r²SCAN gives orthorhombic Yb3O4Br [Cmcm, #63] a formation energy per atom of -3.21 eV/atom.